Simulation summary

| Compound | Method | Remark | Shortest bond from adsorbate Ru to surface Ru [Å] | Shortest bond from adsorbate H to surface Ru [Å] | Ru-P bond length within the adsorbate [Å] | Longest F-P bond length within the adsorbate [Å] | Ru-H bond length within the adsorbate [Å] |
|---|---|---|---|---|---|---|---|
| RuH<sub>2</sub>(PF<sub>3</sub>)<sub>3</sub>_ads on ruthenium (0001) | rev-vdW-DF2 | some starts fell apart, so it may be short-lived | 2.75 | 1.94 | 2.21 | 1.58 | 1.94 |